Calculated properties

crystal; space group; system; theory; remark; result
GaTlSeTe; Fmmm, no. 69; uniaxial strain ε = -1% along [100]; GGA-PBE; -; "direction-averaged hole mass mh (harmonic mean) 0.504 m₀; total energy per atom referenced to zero strain 0.626 meV atom⁻¹; σ_uniaxial (tensile > 0) -0.627 GPa"
Hf2CaBaO6; I-42m, no. 121; at the lattice parameters of SrCaHf2O6; optB86b-vdW; -; direction-averaged hole mass mh (harmonic mean) 1.257 m₀
MgZnSn4O10; Amm2; -2% biaxial strain in the (001) plane; GGA-PBEsol; doubtful; direction-averaged hole mass mh (harmonic mean) 1.476 m₀
Hf2LaNaO6; I-42m, no. 121; +2% [001] uniaxial strain, lateral dimensions fixed; GGA-PBEsol; -; "direction-averaged hole mass mh (harmonic mean) 1.176 m₀; σ_uniaxial (tensile > 0) 6.633 GPa"
MoSeTe; -; sheet; r²SCAN; -; "direction-averaged hole mass mh (harmonic mean) 0.747 m₀; in-plane ⟨Y2D⟩ 95.46 N/m"
AlGa2PAs2; P3m1, no. 156; -; DFT-LDA; -; "direction-averaged hole mass mh (harmonic mean) 0.144 m₀; Voigt–Reuss–Hill shear modulus 47.57 GPa; Hill-averaged Young's modulus 118.9 GPa; elastic constant C11 151.5 GPa; elastic constant C12 47.96 GPa"
Sr2HfGeO6; Fm-3m; on the lattice of Sr2HfSnO6; GGA-PBE; doubtful; direction-averaged hole mass mh (harmonic mean) 1.273 m₀
4H-SnS2; P63mc; -; GLLB-SC; -; direction-averaged hole mass mh (harmonic mean) 1.608 m₀
Hg2Mg5O7; R-3m, no. 166; -; optB88-vdW; doubtful; direction-averaged hole mass mh (harmonic mean) 1.628 m₀
AlCu2ScO4; P-3m1, no. 164; -; PBE+U+D3(BJ)-ATM; -; "direction-averaged hole mass mh (harmonic mean) 2.574 m₀; Voigt–Reuss–Hill shear modulus 51.42 GPa; Hill-averaged Young's modulus 138.3 GPa; elastic constant C11 226.5 GPa; elastic constant C12 76.19 GPa"
HfGeSi4N8; F-43m, no. 216; -; GFN1-xTB (tight binding); doubtful; direction-averaged hole mass mh (harmonic mean) 3.926 m₀
NbTa2PO10; Pm, no. 6; -; GGA-PBE; -; direction-averaged hole mass mh (harmonic mean) 1.952 m₀